According to r2SCAN ΔSCF, an O atom (of a hydroxyl; neighbours In at 2.19 Å (which has 6 O), In at 2.22 Å (6 O); H at 0.974 Å; 0.97 Å from the defect) at interstitial H (charge -1; as a hydroxyl; nearest metals Zn at 2.6 Å, Zn at 2.6 Å, In at 2.7 Å, In at 2.7 Å and Zn at 3.0 Å) in a-InZnO (In:Zn = 1:1) (remark: a learned potential made the glass; it may ionize in a larger cell; metals trap two of the electrons, and in HSE06 such forms are almost never as stable as charge +1; includes a lasting rearrangement of the glass; without the cell's charged background, about 0.2 eV higher per unit of positive charge) has a XPS chemical shift ΔE_b of the O 1s level relative to its mean in the defect-free film of 0.85 eV.
At the r2SCAN ΔSCF level, a random atom in amorphous In-Ga-Zn-O (In:Ga:Zn = 5:1:6) (in the absence of defects) (remark: not checked against measurements; a learned potential made the glass) shows an O 1s XPS binding energy shift from the oxygen average of the defect-free film, mean of the 10 sites coordinated to 3 In and 1 Zn of -0.14 eV, a mean O 1s binding energy of the 3 sites bound to 4 In minus that of all O atoms in the defect-free film of 0.05 eV, an O 1s XPS binding-energy shift from the element's average in the defect-free film (mean over the 5 sites with a bonding environment of 1 In, 1 Ga and 2 Zn) of 0.27 eV, an O 1s XPS binding energy shift from the oxygen average of the defect-free film, mean of the 3 sites coordinated to 1 In and 2 Zn of -0.43 eV, an O 1s XPS binding energy shift from the oxygen average of the defect-free film, mean of the 7 sites coordinated to 1 In and 3 Zn of 0.11 eV and a mean O 1s binding energy of the 3 sites bound to 4 Zn minus that of all O atoms in the defect-free film of -0.13 eV.
According to r2SCAN ΔSCF, an O atom (bonded to 3 Al at 1.73 to 1.82 Å; 2.8 Å from the defect's centre; 3.3 Å into the amorphous Al2O3 from the electrode's outer plane) at N on O's site (1.2 Å outside the electrode's outer plane) in a stack of a-Al2O3 between two W(110) contacts (6.2 extra O/nm²) (remark: atoms' shifts narrowly missed their lab check; one small model of the interface; the stack has a lower, rebuilt form; the shift's zero is unsure by a few tenths of an eV) has an O 1s binding energy minus its average over sites 3 to 5.5 Å from the metal in amorphous Al2O3 without the defect of -0.24 eV.
At the HSE06 ΔSCF on r2SCAN geometries level, the Al–vacancy complex (Al_Si–V_O) in zircon-type HfSiO4 (charge +1, atom: O with 1 Al at 1.71 Å and 2 Hf at 2.03 to 2.27 Å, 1.7 Å from the defect) (remark: such values missed their lab check) shows an E_B(O 1s) − E_B(O 1s, perfect crystal) of -0.90 eV.
According to PBEsol ΔSCF on HSE06 geometries, an O atom (bonded to 2 Si at 1.60 to 1.62 Å with an angle of 153°; 3.3 Å from the defect's centre; 3.0 Å into the amorphous SiO2 from the interface at the Ga face (0001) of GaN) at a Ga dangling bond (backed by three N) with added F (charge 0; at the interface at the Ga face (0001) of GaN) in a stack of SiO2 on the polar planes of GaN (remark: atoms' shifts narrowly missed their lab check; one small model of the interface) has an O 1s core-level shift (CLS) referenced to the same atom in the defect-free cell of -0.21 eV, an initial-state contribution to the O 1s core-level shift relative to the same atom without the defect of -0.30 eV and a core-hole screening contribution to the O 1s shift with respect to the same atom in the absence of the defect of 0.09 eV.
According to HSE06 ΔSCF on r2SCAN+rVV10 geometries, an O atom (bonded to C and Si of the surface) of reacted atomic O (turned into CH3O (with CH3 from the slab, on Si)) on amorphous SiO2 terminated with 2.1 OSiMe3 and 2.1 OH per nm² (surface coverage 0.69 nm⁻²) (remark: not checked against measurements; one small patch, and a learned potential made the glass; the surface is metastable, as it has a lower form; other products may be lower) has a ΔBE(O 1s) vs. gas-phase H2O (reference O bonded to 2 H) of -2.97 eV.
At the HSE06 ΔSCF on r2SCAN geometries level, an O atom (of a hydroxyl; neighbours Zn at 2.02 Å (which has 4 O), Zn at 2.09 Å (4 O), In at 2.33 Å (6 O); H at 0.967 Å; 0.97 Å from the defect) at interstitial H (charge +1; as a hydroxyl; nearest metals Zn at 2.4 Å, Zn at 2.5 Å, Zn at 2.5 Å, In at 2.8 Å and Zn at 2.9 Å) in a-InZnO (In:Zn = 2:1) (remark: a learned potential made the glass; without the cell's charged background, about 0.2 eV higher per unit of positive charge) shows a XPS chemical shift ΔE_b of the O 1s level relative to its mean in the defect-free film of 2.03 eV.
According to r2SCAN ΔSCF, Y on Al's site next to Zn on Al's site in α-Al2O3 (R-3c) (charge -1, atom: O with 2 Al at 1.75 to 1.83 Å, 1 Y at 2.04 Å and 1 Zn at 2.18 Å, 2.0 Å from the defect) (remark: such values missed their lab check) has an E_B(O 1s) − E_B(O 1s, perfect crystal) of -1.37 eV, an O 1s initial-state CLS vs. defect-free bulk of -1.23 eV and a final-state contribution to the O 1s core-level shift relative to the perfect crystal of -0.14 eV.
At the HSE06 ΔSCF level, an O atom (bonded to 3 Si at 1.76 to 1.81 Å; 2.4 Å from the defect's centre; 0.3 Å into the Si from the interface) at interstitial H (charge +1; 0.1 Å into the amorphous SiO2 from the interface) in a stack of SiO2/Si(110) (remark: atoms' shifts narrowly missed their lab check; one small model of the interface; atoms move off their sites; includes this model's interface dipole) shows an O 1s CLS vs. mean BE inside defect-free a-SiO2 of 1.29 eV.
According to r2SCAN ΔSCF on HSE06 geometries, an O atom (bonded to 1 N at 1.39 Å and 2 Ga at 1.92 to 2.02 Å; bonded to the added N; 1.9 Å into the amorphous In3GaZn2O8 from the interface) at an O vacancy with added NH (charge +6; 0.6 Å into the amorphous In3GaZn2O8 from the interface) in a stack of a-Al2O3 on a-In3GaZn2O8 (remark: atoms' shifts narrowly missed their lab check; one small model of the interface; includes a wider rearrangement of the stack; an unsure alignment; atoms move off their sites; the passivant doesn't stay bonded at the defect) has an O 1s core-level shift (CLS) referenced to the same atom in the defect-free cell of 3.97 eV.
According to LAK ΔSCF on r2SCAN geometries, an O atom (neighbours Ga at 1.88 Å (which has 5 O), In at 2.07 Å (5 O), In at 2.22 Å (6 O); 3.53 Å from the defect) at an O vacancy (charge +2; the missing O was bonded to 2 In and 1 Ga; nearest metals Ga at 2.6 Å, In at 2.6 Å, In at 2.8 Å, In at 3.2 Å and In at 3.4 Å) in amorphous In-Ga oxide (In:Ga = 2:1) (remark: not checked against measurements; a learned potential made the glass; includes a lasting rearrangement of the glass; without the cell's charged background, about 0.2 eV higher per unit of positive charge) has a XPS chemical shift ΔE_b of the O 1s level relative to its mean in the defect-free film of -0.20 eV.
According to PBEsol ΔSCF on r2SCAN geometries, Ga on Hf's site next to Ga on Hf's site in HfZrO4 (Pc) (polar orthorhombic phase, Hf and Zr in alternate (001) planes, charge -2, atom: O with 1 Ga at 1.92 Å and 2 Zr at 2.02 to 2.16 Å, 1.9 Å from the defect) (remark: such values missed their lab check) has an O 1s core-level shift relative to the same site in the perfect crystal of -0.97 eV and an O 1s binding energy minus its site-averaged value in the defect-free lattice of -0.74 eV.
According to HSE06 ΔSCF, an O atom (bonded to 2 Si at 1.62 to 1.64 Å with an angle of 114°; 2.5 Å from the defect's centre; 4.4 Å into the amorphous SiO2 from the interface) at an O vacancy (charge 0; 5.7 Å into the amorphous SiO2 from the interface) in a stack of orthorhombic Hf0.5Zr0.5O2(100) on amorphous SiO2 (remark: atoms' shifts narrowly missed their lab check; one small model of the interface; the alloy is an ordered stand-in; includes this model's interface dipole) has an O 1s core-level shift from the average line within undefected orthorhombic-phase Hf0.5Zr0.5O2 of 1.30 eV.
According to r2SCAN ΔSCF on HSE06 geometries, an O atom (bonded to 3 Al at 1.77 to 1.85 Å; 2.0 Å from the defect's centre; 1.6 Å into the amorphous Al2O3 from the interface) at an O vacancy with added 2 H (charge +2; 3.0 Å into the amorphous Al2O3 from the interface) in a stack of amorphous Al2O3 on amorphous SiO2 (remark: atoms' shifts narrowly missed their lab check; one small model of the interface) has an O 1s core-level shift (CLS) referenced to the same atom in the defect-free cell of 2.09 eV.
At the HSE06 ΔSCF level, an O atom (bonded to 2 Si at 1.70 to 1.73 Å and 1 Zr at 2.31 Å; 3.8 Å from the defect's centre; 0.2 Å into the amorphous ZrO2 from the interface) at an O vacancy (charge +2; 3.1 Å into the amorphous SiO2 from the interface) in a stack of a-ZrO2 on a-SiO2 (remark: atoms' shifts narrowly missed their lab check; one small model of the interface) shows an O 1s CLS vs. mean BE inside defect-free a-ZrO2 of 2.68 eV.
At the r2SCAN ΔSCF level, an O atom (neighbours Zn at 1.89 Å (which has 4 O), Zn at 1.96 Å (5 O), In at 1.98 Å (5 O); 2.5 Å from the defect) at an O vacancy with one H 3.7 Å away (charge -1; as H on metal; the missing O was bonded to 4 In; the metals nearest to the vacant site are Ga at 1.7 Å, In at 1.7 Å, In at 1.8 Å, In at 3.2 Å and Zn at 3.6 Å) in amorphous In-Ga-Zn-O (In:Ga:Zn = 4:1:1) (remark: not checked against measurements; a learned potential made the glass; it may ionize in a larger cell; metals trap two of the electrons, and in HSE06 such forms are almost never as stable as charge +1; without the cell's charged background, about 0.2 eV higher per unit of positive charge) shows a XPS chemical shift ΔE_b of the O 1s level relative to its mean in the defect-free film of -0.70 eV.
According to LAK ΔSCF on r2SCAN geometries, an O atom (neighbours Ga at 1.84 Å (which has 4 O), Ga at 1.84 Å (4 O), Zn at 2.06 Å (4 O); 2.35 Å from the defect) at an O vacancy (charge +2; the missing O was bonded to 3 Ga and 1 Zn; nearest metals Zn at 2.3 Å, Ga at 2.4 Å, Ga at 2.5 Å, Ga at 2.6 Å and Ga at 3.2 Å) in a-GaZnO (Ga:Zn = 5:1) (remark: not checked against measurements; a learned potential made the glass; includes a lasting rearrangement of the glass; without the cell's charged background, about 0.2 eV higher per unit of positive charge) has a XPS chemical shift ΔE_b of the O 1s level relative to its mean in the defect-free film of 0.26 eV.
According to PBEsol ΔSCF on HSE06 geometries, an O atom (bonded to 3 Al at 1.75 to 1.89 Å; 4.4 Å from the defect's centre; 1.0 Å into the amorphous Al2O3 from the interface) at an O vacancy (charge +2; 1.0 Å into the amorphous Al2O3 from the interface) in a stack of amorphous Al2O3 film on a β-Ga2O3(-201) substrate (remark: atoms' shifts narrowly missed their lab check; one small model of the interface; the glass has partly ordered; includes this model's interface dipole) has a core-level O 1s binding-energy shift relative to the mean line inside the β-Ga2O3 without the defect of 1.15 eV, an initial-state part of the O 1s shift (relative to the mean line inside the β-Ga2O3 without the defect) of 0.26 eV and a final-state (screening) part of the O 1s shift (relative to the mean line inside the β-Ga2O3 without the defect) of 0.89 eV.
According to r2SCAN ΔSCF on r2SCAN+rVV10 geometries, an O atom (bonded to Mo) of intact adsorbed MoO2Cl2 on bare (010) β-Ga2O3 (surface coverage 0.73 nm⁻²) (remark: not checked against measurements; the surface is metastable, as it has a lower form; at best metastable, as a reacted form is lower; less sure, as electrons probably drifted into a level that the hole pulls down) has an O 1s BE shift (reference: O attached to Mo in MoO2Cl2 vapor) of -1.48 eV and a final-state component ΔE_final of the O 1s shift from O bonded to Mo in MoO2Cl2 gas of -1.57 eV.
At the r2SCAN ΔSCF level, an O atom (neighbours In at 2.13 Å (which has 5 O), In at 2.16 Å (5 O), In at 2.18 Å (6 O), In at 2.28 Å (5 O); 2.53 Å from the defect) at an O vacancy holding one H (charge +1; as H on metal; the missing O was bonded to 4 In; nearest metals In at 2.0 Å, In at 2.1 Å, In at 2.2 Å, In at 2.9 Å and In at 3.5 Å) in non-crystalline In2O3 (remark: not checked against measurements; a learned potential made the glass; without the cell's charged background, about 0.2 eV higher per unit of positive charge) shows a XPS chemical shift ΔE_b of the O 1s level relative to its mean in the defect-free film of 0.31 eV.
At the r2SCAN ΔSCF on HSE06 geometries level, an O atom (bonded to 1 H at 0.97 Å, 1 Zn at 2.02 Å, 1 In at 2.18 Å and 1 Hf at 2.30 Å; bonded to the added H; 0.1 Å into the amorphous InGa3Zn2O8 from the interface) at a Ga vacancy with added H (charge +1; spin moment 1 μB; 1.4 Å into the amorphous InGa3Zn2O8 from the interface) in a stack of a-HfO2 on a-InGa3Zn2O8 (remark: atoms' shifts narrowly missed their lab check; one small model of the interface; the mean of any spin-split line; includes a wider rearrangement of the stack; atoms move off their sites; the passivant doesn't stay bonded at the defect) shows an O 1s core-level shift (CLS) referenced to the same atom in the defect-free cell of 2.25 eV.
According to PBEsol ΔSCF on HSE06 geometries, an O atom (bonded to 2 Si at 1.62 Å with an angle of 147°; 3.4 Å from the defect's centre; 2.5 Å into the amorphous SiO2 from the Si/SiO2 interface at the channel's upper face) at a Si dangling bond (backed by two Si and one O) with added NH2 (charge 0; 0.2 Å into the amorphous SiO2 from the Si/SiO2 interface at the channel's upper face) in a stack of Si(001)/SiO2/HfO2 stack (remark: atoms' shifts narrowly missed their lab check; one small model of the interface) has an O 1s BE shift vs. the mean BE inside defect-free a-SiO2 on the channel's top surface of 0.11 eV, an O 1s initial-state shift relative to the mean line in the amorphous SiO2 atop the channel, without the defect of 0.14 eV and a screening part of the O 1s core-level binding-energy shift vs. the average line in defect-free a-SiO2 on the channel's upper face of -0.03 eV.
According to r2SCAN ΔSCF on r2SCAN+rVV10 geometries, an O atom (in ClOW; bonded to W, and to W of the surface) of reacted WOCl4 (split into ClOW (on W) and 3 × Cl (on W)) on adsorbate-free W (110) facet (surface coverage 0.88 nm⁻²) (remark: not checked against measurements; other products may be lower) has a ΔBE(O 1s) vs. O bonded to W in WOCl4(g) (adsorbate-free surface work function Φ added) of -3.91 eV, an O 1s BE shift, initial-state part (adsorbate-free surface WF added, reference: O bonded to W in gas-phase WOCl4) of -1.26 eV and an O 1s BE shift due to final-state effects, referenced to O bound to W in WOCl4 vapor (WF of the adsorbate-free surface added to the BE) of -2.65 eV.
At the r2SCAN ΔSCF level, an O atom (of a hydroxyl; neighbours Ga at 1.99 Å (which has 6 O), In at 2.13 Å (4 O); H at 0.987 Å; 0.99 Å from the defect) at interstitial H (charge -1; as a hydroxyl; nearest metals Ga at 2.7 Å, Ga at 2.7 Å, In at 2.8 Å, In at 2.8 Å and Ga at 3.2 Å) in a-InGaO (In:Ga = 3:1) (remark: a learned potential made the glass; metals trap two of the electrons, and in HSE06 such forms are almost never as stable as charge +1; includes a lasting rearrangement of the glass; without the cell's charged background, about 0.2 eV higher per unit of positive charge) shows a XPS chemical shift ΔE_b of the O 1s level relative to its mean in the defect-free film of 0.31 eV.